First-principles data

According to DFT-PBE, tetragonal WGeSi(110) surface in I4mm, tetragonal (film 7.0 angstroms in thickness) has a work function of 4.36 eV.
According to PBE+rVV10L, monoclinic PtNiGe2(010) surface in P21/m, monoclinic (film 5.4 angstroms in thickness) has a work function of 4.70 eV.